crystal & case & theory & remark & ¹⁷O quadrupole coupling C_Q (eQV_zz/h) [MHz] \\
\hline
a-Ga-Zn-O (cation ratio Ga:Zn = 1:1) & O atom (bonded to 1 Ga and 2 Zn; 2.95 Å from the defect) at an O vacancy (charge 0; the missing O was bonded to 1 Ga and 2 Zn; nearest metals Ga at 1.5 Å, Zn at 1.6 Å, Zn at 1.7 Å, Zn at 3.5 Å and Zn at 3.6 Å) & LAK on r2SCAN geometries & such values missed their lab check; a learned potential made the glass & 5.01 \\
a-InGaZnO (In:Ga:Zn = 5:1:6) & O atom (bonded to 2 In and 2 Zn at 1.95 to 2.31 Å), defect-free, quenched sample 6 & r2SCAN with semicore states & such values missed their lab check; a learned potential made the glass & -2.92 \\